La₄Pt₆O₁₉ (I23)
functional: r²SCAN
electrons per atom (filled shells, O 2p): 4.8
band centre from the Fermi level (filled shells, O 2p): -3.56 eV

Ba₃YTe₄ (P2/c)
functional: r2SCAN+rVV10
nearest neighbours (Y–Te): 3.18 Å
nearest neighbours (Ba–Te): 3.38 Å